First-principles data

hexagonal SrCaP2 (space group P-62m), bands: hse06, direction: fastest, kelvin: 250, field: 100, length: 50 by ensemble Monte Carlo (on r²SCAN's valleys corrected by HSE06) (remark: still rising where the simulation ends) => maximum drift velocity of electrons at 250 K 0.97 10⁷ cm/s
trigonal W2TeS3 (space group P3m1) by vdW-DF-cx => formation energy -0.6 eV/atom